compound; space group; method; enthalpy of formation [eV/atom]
ZrMnNaS3; Cmcm, No. 63; r²SCAN; -1.47
C12H5Cl2F4Hg2NO2; P21, No. 4; r2SCAN+rVV10; -0.34